Crystal, Case, Theory, Remark, ⁷¹Ga QCC (C_Q) [MHz]
amorphous InGaO_x (In/Ga = 1/5), "Ga atom (bonded to 4 O; 3.20 Å from the defect) at interstitial H (charge -1; as a hydroxyl; nearest metals Ga at 2.6 Å, Ga at 2.6 Å, Ga at 2.8 Å, Ga at 2.8 Å and In at 3.0 Å)", HSE06 on r²SCAN geometries, "such values missed their lab check; a learned potential made the glass; the structure isn't a minimum in HSE06; metals trap two of the electrons, and in HSE06 such forms are almost never as stable as charge +1; includes a lasting rearrangement of the glass", -17.5